Ta atom migration along the coincidence-matched Rh(111)/TiN(111) heterointerface with Ti-terminated TiN (16:13 lattice match, 13.9° rotation, strains of -0.4% and -0.4% in TiN) was studied in r2SCAN meta-GGA (remark: this method missed its lab check; an idealized interface; metastable, as the host can rebuild around the defect), where its segregation energy from its most stable site in bulk Rh (negative if bound) equals 0.20 eV.

Within HSE06 hybrid DFT, one F atom replacing one O atom in a-InGaZnO4 at a reduced density of 5.53 g/cm³ (threefold O site in the pristine host, with Ga at 1.85 Å and Zn at 1.87 and 1.97 Å) (remark: a learned potential made the glass; not checked against measurements; one site in one model; may include the glass's own relaxation) is found to have a Fermi level, counted upwards from the conduction band minimum, at which the ion takes two electrons and parts into a neutral O vacancy and a distant ion (charge +1) of 0.81 eV.